amorphous InGaZnO4 (cooled at 3 K/ps), O atom (bonded to 1 In, 1 Ga and 1 Zn; 2.93 Å from the defect) at an O vacancy holding one H (charge +1; as H on metal; the missing O was bonded to 1 In, 1 Ga and 2 Zn; nearest metals Zn at 1.8 Å, In at 2.2 Å, Zn at 2.3 Å, Zn at 3.0 Å and Ga at 3.1 Å) by HSE06 on r2SCAN geometries (remark: such values missed their lab check; a learned potential made the glass) => quadrupole coupling C_Q of ¹⁷O 5.81 MHz